Simulation summary

We ran HSE06 on r²SCAN geometries on SiGe:In (F-43m, N_In = 8.7×10²⁰ cm⁻³, 3.7% of Ge sites) (chemically ordered alloy, periodic neutral impurities, r2SCAN lattice of the undoped host, spin-orbit coupling neglected) (remark: this method missed its lab check) and found that its computed bandgap shift of the undoped host with the same number of holes and a uniform compensating background is -0.012 eV, its optical mass m_opt with the acceptors replaced by host atoms and jellium at the same hole count is 0.326 m_e and its unscreened plasma energy Ep of the host crystal with the same hole density compensated by jellium instead of dopant ions is 1.92 eV.
We ran RPBE on interstitial B at the Σ5 (310)[001] symmetric tilt grain boundary in fluorite CoSi2 (one solute atom per 0.89 nm²) (remark: not checked against measurements; the host has moments that may be an artifact; the fracture surfaces are metastable) and found that its ΔW_sep per solute atom (Rice-Wang), solute at the most stable site of either fracture surface, negative for embrittlement is -0.14 eV.
When the reaction N-H* + MoO2Cl2 → N-MoO2Cl* + HCl (first ligand exchange) on aminated monoclinic HfO2(001), with 3.8 bridging NH2 and 3.8 bridging OH per nm² (1.06 nm² slab cell) is calculated with rev-vdW-DF2//r²SCAN+rVV10 (remark: not checked against measurements), the reactant adsorption energy (negative if bound) is -1.52 eV, the energy of reaction between isolated reactants and isolated products is 0.30 eV, the ΔE_rxn from the separated reactants to the separated products, at the most favourable site found is -0.32 eV, the energy of the adsorbed products relative to the separated reactants, before desorption is -0.22 eV and the desorption energy of the gas-phase product is 0.52 eV.
We ran harmonic transition-state theory on rev-vdW-DF2 on the splitting of adsorbed H2 into 2 adsorbed hydrogen atoms on the ruthenium (10-15) surface carrying 5.9 C2H5 species per square nanometer (simulation cell of 1.35 nm² in the surface plane) (remark: this method missed its lab check on clean surfaces' barriers; the barrier may be too high, as the path starts above the reactants' lowest state; counts from the reactant's rearranged layer; the top may be too high, as its layer is in a higher form than the reactant's; the search may have missed a lower arrangement of the layer) and found that its base-10 logarithm of the reaction probability per incident gas molecule at 300 °C, if not blocked by the layer is -4.4.
When a surface Zr atom (bonded to 6 O and H, and to C of the adsorbate; 1.5 Å below the adsorbate-free surface's top heavy atom) beside intact adsorbed Hf(NEtMe)4 on bare (-111) surface of monoclinic ZrO2 (0.75 nm⁻² coverage) is calculated with HSE06 ΔSCF on r²SCAN+rVV10 geometries (remark: its lab check passed, but had no case like this; its calibration, in a metal, may not carry over; less sure, as electrons probably drifted into a level that the hole pulls down; less sure for a transition metal in a compound), the Zr 3d5/2 binding energy (referenced to the vacuum level of the adsorbate-free surface, calibrated to one measured line) is 186.72 eV.
We ran optB88-vdW//r²SCAN+rVV10 on the reaction Mo(NtBu)2(NMe2)2 → Mo(NtBu)(NMe2)2* + NtBu* (Mo(NtBu)2(NMe2)2 = bis(tert-butylimido)bis(dimethylamido)molybdenum) on bare Cu(111) slab (lateral cell area: 1.48 nm²) (remark: not checked against measurements) and found that its ΔEr for forming the adsorbed products from the non-interacting reactants is -1.56 eV.
When an O vacancy near the interface of SiO2 on Si0.5Ge0.5(001) strained to Si (0.9 Å into the Si0.5Ge0.5 from interface 1, total charge 0, reaction: Si-Si + H2 → Si-H + H-Si) is calculated with r2SCAN (remark: one path at one site in one model; not checked against measurements), the energy of the transition state relative to the final state is 2.05 eV.
When an O atom (bonded to 2 In and 2 Ga; 3.61 Å from the defect) at interstitial H (charge -1; as a hydroxyl; nearest metals Ga at 2.3 Å, In at 2.6 Å, Ga at 2.7 Å, In at 3.0 Å and Ga at 3.5 Å) in amorphous InGaO_x (In/Ga = 2/1) is calculated with r2SCAN (remark: not checked against measurements; a learned potential made the glass; it may ionize in a larger cell; metals trap two of the electrons, and in HSE06 such forms are almost never as stable as charge +1; includes a lasting rearrangement of the glass; without the cell's charged background, about 0.2 eV higher per unit of positive charge; with the core hole its sign may differ), the O 1s XPS binding energy shift (initial-state approximation) referenced to the mean of all O sites in the defect-free film is 0.09 eV and the initial-state O 1s core-level shift (CLS) from the same atom's binding energy in the pristine structure is -0.07 eV.